Bi2 Ni1 O8 Pt1 (P2/m), neutral Vac(O) (next to 2 Bi and 1 Pt), simulation box of 24 atoms | r2SCAN+rVV10 | density of states within about 0.4 eV of the Fermi level 0.235 states/eV per atom | spin polarisation near the Fermi level 1.96 % | net spin moment of the cell 3.406 μB | largest spin moment on one atom 1.590 μB